The reaction O-H* + SnCl4 → O-SnCl3* + HCl on methylated amorphous SiO₂ as a model for SiOCH, with 2.8 Si–CH₃ nm⁻² and 1.4 OH nm⁻² (1.45 nm² supercell, gas pressure 10 Pa) was studied in transition-state theory on r2SCAN+rVV10 (remark: this method missed its lab check on sticking probabilities; one patch of a glass that a learned potential made; the slab may have a lower form), where its base-10 logarithm of the per-site net rate in s⁻¹ at 150 °C, assuming no competing reactions equals -2.3, its base-10 logarithm of the per-site net rate in s⁻¹ at 250 °C, assuming no competing reactions equals -1.9, its base-10 logarithm of the per-site net rate in s⁻¹ at 350 °C, assuming no competing reactions equals -1.7 and its base-10 logarithm of the per-site net rate in s⁻¹ at 450 °C, assuming no competing reactions equals -1.5. Within transition-state theory on rev-vdW-DF2//r2SCAN+rVV10, the reaction N-H* + MoCl5 → N-MoCl4* + HCl at a full inhibitor layer of 1,2,4-triazole (bound by triazole + NH2* → C2H2N3* + NH3; 3.4 per nm²) on a-Si₃N₄ with 4.3 NH₂/nm² and 4.3 NH/nm² (1.16 nm² supercell, gas pressure 10 Pa) (remark: not checked against measurements; its edge-sharing tetrahedra may be unusually reactive; one patch of a glass that a learned potential made; the slab has a lower form; with estimated vibrations) is found to have a base-10 logarithm of the per-site net rate in s⁻¹ at 250 °C, assuming no competing reactions of -17.7, a base-10 logarithm of the per-site net rate in s⁻¹ at 400 °C, assuming no competing reactions of -14.2 and a base-10 logarithm of the per-site net rate in s⁻¹ at 550 °C, assuming no competing reactions of -12.0.